{"compound": "α-cristobalite SiO2(101) surface with 4.9 single silanol groups per nm²", "system": "those unreacted O-H bonds that were held in place (1 per cell) around the step O-H* + HfCp2Cl2 → O-Hf(C5H5)2Cl* + HCl, slab model with a cell area of 1.6 nm²", "method": "finite-field PBEsol", "remark": "not checked against measurements; the product may have lower forms; each bond is taken as a local mode", "total IR intensity of their stretching modes after the reaction step (electric field normal to the surface) [km/mol]": 2}